V_O close to the interface in SiO₂/Si(001) model 3, within a-SiO₂, 5.6 Å beyond interface 1, first shell of 2 Si / HSE (remark: one site in one model; not converged with the cell's size; this method missed its lab check) / effective correlation energy U (charge +1) -1.76 eV
interstitial O₂ in a-InGaZnO with In:Ga:Zn = 1:4:1, site next to a void, relaxing at q = 0 to triplet O₂ with no O–metal bonds / DD-PBE0 (remark: a learned potential made the glass; not checked against measurements, and a related check on crystals missed; one site in one model) / effective correlation energy U 0.34 eV
one N atom replacing one O atom in amorphous In-Ga-Zn oxide (In:Ga:Zn atomic ratio 1:1:4), threefold O site in the pristine host, with Ga at 1.83 Å, Zn at 1.98 Å and In at 2.05 Å / HSE (remark: a learned potential made the glass; not checked against measurements, and a related check on crystals missed; a single hole may be bound too weakly; one site in one model) / effective correlation energy U 0.15 eV
interstitial oxygen in amorphous indium gallium zinc oxide (In:Ga:Zn = 5:1:3), at a site where it rests at charge 0 as a peroxide ion, with O bonded to In at 2.17 Å, In at 2.21 Å, and O bonded to Zn at 2.00 Å, Zn at 2.07 Å, Zn at 2.19 Å / DD-PBE0 (remark: a learned potential made the glass; not checked against measurements, and a related check on crystals missed; a single hole may be bound too weakly; one site in one model) / effective correlation energy U -0.20 eV
Ga vacancy near the interface of Al2O3 on GaN(0001), 1.6 Å into GaN from interface 2, N-face GaN (000-1) / Al₂O₃, 4-fold N coordination / HISS (remark: one site in one model; the same calculation in HSE06 missed its lab check) / effective correlation energy U (charge -1) 0.67 eV
peroxide defect formed by hole self-trapping (charge state +2) in a-InGaZnO₄, on atoms no more than a few Å from an O site at the VB top that originally had one Ga–O bond of 1.79 Å and Zn–O bonds of 1.90 and 2.05 Å / HSE06 (relaxed in HSE06) (remark: a learned potential made the glass; not checked against measurements, and a related check on crystals missed; one site in one model) / effective correlation energy U -0.25 eV
near-interfacial V_O in an amorphous Al₂O₃/InGa₃Zn₂O₈ bilayer, both layers amorphous, distance to interface 1 = 1.2 Å, in a-Al₂O₃, nearest neighbors 2 × Al, 1 × Ga / TASK (remark: one site in one model; a nearby site is lower; a lower state of another sort isn't counted; includes a wider rearrangement of the stack; not converged with the cell's size; a lower structure may be missing; the same calculation in HSE06 missed its lab check) / effective correlation energy U (charge +1) -0.74 eV
O vacancy near the interface of Hf₀.₅Zr₀.₅O₂/SiO₂ on Si(001), SiO₂ side of interface 1 between the upper Si(001) surface and amorphous SiO₂, depth 2.2 Å, site coordinated to 2 Si / HISS (remark: one site in one model; not converged with the cell's size; the same calculation in HSE06 missed its lab check) / effective correlation energy U (charge +1) -0.04 eV
hydrogen interstitial close to the amorphous Al₂O₃/amorphous InGaZn₄O₇ interface, amorphous Al₂O₃ layer, 1.5 Å away from interface 2, bonded to 1 oxygen when the charge is +1 and to 2 aluminum when it is -1 / HSE (remark: one site in one model; its depth differs with its charge; this method missed its lab check) / effective correlation energy U (charge 0) -3.83 eV
O vacancy near the interface of a SiO₂ layer on top of Si₃N₄, within a-SiO₂, 5.2 Å beyond interface 2, first shell of 2 Si / HSE (remark: one site in one model; not converged with the cell's size; this method missed its lab check) / effective correlation energy U (charge +1) -1.41 eV
N on O's site in amorphous In-Ga-Zn oxide (In:Ga:Zn = 2:1:3), at an O site originally bonded to Zn at 1.98 Å, Zn at 2.02 Å, In at 2.07 Å, In at 2.23 Å / HSE (remark: a learned potential made the glass; not checked against measurements, and a related check on crystals missed; a single hole may be bound too weakly; one site in one model) / effective correlation energy U -0.04 eV
interstitial O₂ in amorphous In-Zn-O (In:Zn = 1:3), void-adjacent site where it sits as triplet O₂ in charge state 0, one O not bonded to any metal, the other bonded to Zn at 2.47 Å / DD-PBE0 (remark: a learned potential made the glass; not checked against measurements, and a related check on crystals missed; one site in one model; includes a lasting rearrangement of the glass) / effective correlation energy U 0.31 eV
one N atom replacing one O atom in amorphous In-Ga oxide (In:Ga atomic ratio 1:2), at an O site with original Ga–O bond lengths of 1.88, 1.91 and 1.95 Å / HSE06 (relaxed in HSE06) (remark: a learned potential made the glass; not checked against measurements, and a related check on crystals missed; one site in one model) / effective correlation energy U -0.02 eV
oxygen interstitial defect in a-Ga-Zn-O, Ga/Zn = 1/5, at a site where it rests at charge 0 as a peroxide ion, with O bonded to Zn at 1.97 Å, Zn at 2.26 Å, Zn at 2.31 Å, Zn at 2.35 Å, and O bonded to Zn at 2.01 Å, Zn at 2.16 Å / HSE06 (relaxed in HSE06) (remark: a learned potential made the glass; not checked against measurements, and a related check on crystals missed; one site in one model) / effective correlation energy U -0.58 eV
an O vacancy near the interface of amorphous SiO2 on amorphous InGaZnO4 (model 2), 6.6 Å into the amorphous InGaZnO4 from interface 1, at a site bonded to 3 Ga + 1 In / HSE (remark: one site in one model; a nearby site is lower; a lower state of another sort isn't counted; a lower structure may be missing; this method missed its lab check) / effective correlation energy U (charge +1) -0.57 eV
O vacancy near the (11-20)-oriented 4H-SiC/SiO₂ interface, within a-SiO₂, 4.0 Å beyond interface 2, first shell of 2 Si / HSE (remark: one site in one model; not converged with the cell's size; this method missed its lab check) / effective correlation energy U (charge +1) -0.79 eV
one N atom replacing one O atom in amorphous Ga-Zn oxide (Ga:Zn atomic ratio 5:1), at an O site with original Ga–O bond lengths of 1.82, 1.84 and 1.95 Å / r²SCAN (remark: a learned potential made the glass; not checked against measurements, and a related check on crystals missed; a single hole may be bound too weakly; one site in one model; may include the glass's own relaxation; includes a lasting rearrangement of the glass) / effective correlation energy U -0.61 eV
N on O's site in amorphous In-Ga-Zn oxide (In:Ga:Zn = 4:1:1), at an O site originally bonded to In at 2.07 Å, In at 2.10 Å, In at 2.23 Å / HISS (remark: a learned potential made the glass; not checked against measurements, and a related check on crystals missed; a single hole may be bound too weakly; one site in one model) / effective correlation energy U -0.38 eV
self-trapped holes (a peroxide at charge +2) in amorphous Ga2O3, on atoms within a few Å of an O site at the top of the valence band, originally bonded to Ga at 1.81 Å, Ga at 1.90 Å, Ga at 1.94 Å / HSE06 (relaxed in HSE06) (remark: a learned potential made the glass; not checked against measurements, and a related check on crystals missed; one site in one model; includes a lasting rearrangement of the glass) / effective correlation energy U -0.29 eV
interstitial O in amorphous In-Zn oxide (In:Zn = 1:1), at a site where it rests at charge 0 as a peroxide ion, with O bonded to Zn at 2.04 Å, In at 2.19 Å, In at 2.21 Å, and O bonded to Zn at 2.16 Å, In at 2.23 Å / HSE06 (relaxed in HSE06) (remark: a learned potential made the glass; not checked against measurements, and a related check on crystals missed; one site in one model) / effective correlation energy U -0.15 eV
an O vacancy near the interface of amorphous HfO2 on amorphous Al2O3, 5.1 Å into the amorphous Al2O3 from interface 2, at a site bonded to 3 Al / r²SCAN (remark: one site in one model; not converged with the cell's size; a lower structure may be missing; the same calculation in HSE06 missed its lab check) / effective correlation energy U (charge +1) -0.36 eV
interstitial oxygen in amorphous indium gallium zinc oxide (In:Ga:Zn = 10:1:1), at the position where it settles into a peroxide moiety at charge 0, one O bridging In atoms at 2.18 and 2.26 Å, the other bridging In atoms at 2.16 and 2.22 Å / r²SCAN (remark: a learned potential made the glass; not checked against measurements, and a related check on crystals missed; a single hole may be bound too weakly; one site in one model) / effective correlation energy U -0.19 eV
self-trapped hole center in the peroxide configuration (q = +2) in amorphous In-Ga-Zn oxide (3:1:2 cation ratio), localized within a few Å of an O site at the valence band maximum, originally coordinated by three Zn at 1.86, 1.92 and 1.96 Å / HSE (remark: a learned potential made the glass; not checked against measurements, and a related check on crystals missed; a single hole may be bound too weakly; one site in one model) / effective correlation energy U -0.37 eV
interstitial O in amorphous In-Ga-Zn oxide (In:Ga:Zn = 2:3:1), at a site where it rests at charge 0 as a peroxide ion, with O bonded to Ga at 1.93 Å, In at 2.18 Å, In at 2.41 Å, and O bonded to Ga at 2.04 Å, Ga at 2.25 Å / DD-PBE0 (remark: a learned potential made the glass; not checked against measurements, and a related check on crystals missed; a single hole may be bound too weakly; one site in one model) / effective correlation energy U -0.54 eV
H_i in the interfacial region of GeO₂ on Ge(001), within amorphous GeO₂, 2.4 Å off interface 1, attached to 1 O in charge state q = +1, to 1 O in charge state q = -1 / r²SCAN (remark: one site in one model; the H stays a proton, with its electrons on the stack's own atoms; its depth differs with its charge; the same calculation in HSE06 missed its lab check) / effective correlation energy U (charge 0) 0.12 eV
three-Ga-backed N dangling-bond trap near the Al₂SiO₅-on-GaN(0001) interface, N-face GaN(000-1)/Al₂SiO₅, interface no. 2, 1.2 Å on the GaN side / HISS (remark: one site in one model; the same calculation in HSE06 failed its lab check on Si and SiC) / effective correlation energy U (charge 0) 0.72 eV
one N atom replacing one O atom in amorphous In-Ga-Zn oxide (In:Ga:Zn atomic ratio 2:2:1), at an O position whose bonds measured 1.83 and 1.99 Å to Ga and 2.14 Å to In before the defect was introduced / HSE (remark: a learned potential made the glass; not checked against measurements, and a related check on crystals missed; a single hole may be bound too weakly; one site in one model) / effective correlation energy U 0.69 eV
peroxide state of self-trapped holes (charge +2) in amorphous In-Ga oxide with cation ratio In:Ga = 1:1, localized within a few Å of an O site at the valence band maximum, originally coordinated by three In at 2.04, 2.10 and 2.11 Å / HISS (remark: a learned potential made the glass; not checked against measurements, and a related check on crystals missed; a single hole may be bound too weakly; one site in one model) / effective correlation energy U -0.02 eV
interstitial O in amorphous In-Zn oxide (In:Zn = 2:1), at a site where it rests at charge 0 as a peroxide ion, with O bonded to In at 2.18 Å, In at 2.28 Å, In at 2.38 Å, In at 2.59 Å, and O bonded to In at 2.23 Å, In at 2.33 Å, In at 2.49 Å / DD-PBE0 (remark: a learned potential made the glass; not checked against measurements, and a related check on crystals missed; a single hole may be bound too weakly; one site in one model; a lower form of another sort isn't counted) / effective correlation energy U -0.79 eV
O vacancy near the SiO₂/polar-GaN interfaces, depth 5.9 Å in a-SiO₂ from interface 2 with the N face (000-1) of GaN, site with 2 Si neighbours / TASK (remark: one site in one model; includes a wider rearrangement of the stack; not converged with the cell's size; the same calculation in HSE06 missed its lab check) / effective correlation energy U (charge +1) -0.24 eV
N on O's site in amorphous In-Ga-Zn oxide (In:Ga:Zn = 1:2:1), at an O site originally bonded to Zn at 1.93 Å, Zn at 1.94 Å, Zn at 2.01 Å, Ga at 2.02 Å / HISS (remark: a learned potential made the glass; not checked against measurements, and a related check on crystals missed; a single hole may be bound too weakly; one site in one model) / effective correlation energy U 0.42 eV
an O vacancy near the interface of monoclinic HfO2(001) on amorphous SiO2, 0.8 Å into the monoclinic HfO2 from interface 2, at a site bonded to 2 Hf / r²SCAN (remark: one site in one model; a lower electronic state wasn't relaxed; the same calculation in HSE06 missed its lab check) / effective correlation energy U (charge -1) 0.49 eV